DFT results

Y/W co-doped tetragonal ZrO2 (P42/nmc) with 6.25% Y and 3.12% W on the cation sites, fully relaxed, single Zr29Y2WO64 SQS
functional: r2SCAN+rVV10
effective coordination number of Y: 7.8
mean bond length of Y: 2.310 Å
effective coordination number of Zr: 6.7
mean bond length of Zr: 2.156 Å
effective coordination number of W: 4.2
mean bond length of W: 1.831 Å

antipolar orthorhombic (Pbca) ZrO2 with Y on 3.12% of the cation sites and V on 3.12% of the cation sites, stress-free, one quasi-random Zr30YVO64 cell
functional: r2SCAN+rVV10
effective coordination number of Y: 6.9
mean bond length of Y: 2.267 Å
effective coordination number of Zr: 6.8
mean bond length of Zr: 2.148 Å
effective coordination number of V: 4.7
mean bond length of V: 1.891 Å